Calculated properties

DFT-PBE run on trigonal MgIrSn3 in P3121, #152 finished: total magnetic moment per atom = 0.00 Bohr magnetons per atom
r2SCAN+rVV10 run on AgBe2InTe4 in I-42m finished: V/N = 27.5 Å^3/atom
DFT-r2SCAN run on orthorhombic ZrVB4 in Cmmm, #65, nonmagnetic calculation finished: D_calc = 5.54 g cm⁻³, crystal binding energy relative to isolated atoms = 6.69 eV atom⁻¹, Fermi-level density of states = 0.235 per eV per atom
r2SCAN+rVV10 run on monoclinic ThHfBr2Cl6 in C2, #5 finished: V/N = 28.8 Å^3/atom